DFT-PBEsol predicts that the (10-10) surface of AuPdPt2Mg4 [#166] (t_film = 6.5 Å) has a D(E) averaged from about 0.2 eV below to about 0.2 eV above EF of 0.318 states/eV per atom.

DFT-HSE06 predicts that the (10-10) surface of Y3Sb2S [P-3m1] (3.6 Å film) has a D(E) averaged from about 0.2 eV below to about 0.2 eV above EF of 0.596 states/eV per atom.

DFT (LDA) gives the (110) surface of CuTiHf [#129] (t_film = 4.3 Å) a D(E) averaged from about 0.2 eV below to about 0.2 eV above EF of 1.643 states/eV per atom.

DFT-r2SCAN predicts that the (100) surface of GeSiCSn [#25] (t_film = 9.0 Å) has a D(E) averaged from about 0.2 eV below to about 0.2 eV above EF of 0.164 states/eV per atom.

mBEEF gives the (100) surface of TaIr [Pmma] (13.7 Å film) a D(E) averaged from about 0.2 eV below to about 0.2 eV above EF of 0.578 states/eV per atom.

DFT-r2SCAN predicts that the (001) surface of Au4Cu4Ge [I4/mmm] (5.7 Å film) (remark: doubtful) has a D(E) averaged from about 0.2 eV below to about 0.2 eV above EF of 0.201 states/eV per atom.

r2SCAN+SOC predicts that the (110) surface of Mg4La5Al [P4/mmm] (8.2 Å film) has a D(E) averaged from about 0.2 eV below to about 0.2 eV above EF of 0.870 states/eV per atom.

DFT-r2SCAN predicts that the (110) surface of NbPd2 [I4/mmm] (11.8 Å film) has a D(E) averaged from about 0.2 eV below to about 0.2 eV above EF of 0.689 states/eV per atom.